crystal  system  theory  Si-B distance (bond to the leaving group) [Å]  magnitude of the imaginary frequency [cm-1]
third transition state in the aqueous oxidation of the Si-B bond of SiH2(OH)-BH3⁻ (a cluster model of boron-doped silicon) by H2SO5  3 further explicit waters, etchant at 1 mol/L, its parts already together, multistep oxidation; at this point: H transfer  B3LYP-D4/C-PCM  2.225  541